DFT results

[a collision-limit estimate on ωB97M(2)//PBE0-D3(BJ)] gas-phase reaction [Zr(NHMe)4]2 → 2 Zr(NHMe)4 (remark: not checked against measurements): log10 of an upper bound on the high-pressure rate constant in s⁻¹ (200 °C) = 3.6, log10 of an upper bound on the high-pressure rate constant in s⁻¹ (300 °C) = 6.8, log10 of an upper bound on the high-pressure rate constant in s⁻¹ (400 °C) = 9.0
[scalar-relativistic ωB97M-V] isolated system of one neutral lithium atom and one neutral tantalum atom, lowest state found, referenced to the free atoms (remark: not checked against measurements): interaction energy (0.125 Å apart) = 9209.0 eV, interaction energy (0.15 Å apart) = 6575.4 eV, interaction energy (0.2 Å apart) = 3636.2 eV, interaction energy (0.25 Å apart) = 2200.1 eV, interaction energy (0.3 Å apart) = 1431.9 eV, interaction energy (0.35 Å apart) = 978.8 eV
[r2SCAN+rVV10 with PBEsol's Born charges and ε∞] perovskite SrTiO3 with 3 Sr replaced by Ba in a supercell of 4 formula units, lowest arrangement found, (001) film at -3% biaxial strain, space group P4mm, pseudocubic axes a ≤ b, single domain at 0 K and fixed strain (remark: this method missed its lab check; for one orientation of the dopants; the cell is polar, so this may be a frozen ferroelectric's response; r2SCAN+rVV10 missed a lab check of how strain shifts anatase's soft mode; omits the quantum motion that keeps real SrTiO3 non-polar): polarization induced by 1 MV/cm (normal to the film, in the softer sense) = 1.82 μC/cm², energy density stored at 1 MV/cm (normal to the film, in the softer sense) = 0.92 J/cm³
[PBEsol on r2SCAN+rVV10 geometries] Sr2TiO4 member of the Ruddlesden-Popper homologous series, (001) epilayer, biaxial strain -0.5%, SG I4/mmm, ideal R-P axes, a ≤ b (remark: this method missed its lab check): optical permittivity along a = 5.15, optical permittivity along b = 5.15, optical permittivity along c = 4.81